With HISS, we obtain for V_O with 2 added H near the a-Al₂O₃/a-InGaZn₄O₇ interface (5.2 Å into the a-Al₂O₃ from interface 1) (remark: one site in one model; a metastable level in HSE06; the same calculation in HSE06 missed its lab check) a defect level (+1/0) above EV of a-InGaZn₄O₇ of 0.77 eV.
With r²SCAN + T-matrix and Boltzmann transport, we obtain for Sn on Al's site in zinc-blende AlAs in F-43m (charge +1, no free-carrier scattering) (remark: this method missed its lab check on dopants that give free carriers; the defect's scattering is probably a little low) a defect concentration nd that lowers κL by 10% at 300 K of 3.3e+18 cm⁻³ and a defect concentration nd that lowers κL by 50% at 300 K of 5.2e+19 cm⁻³.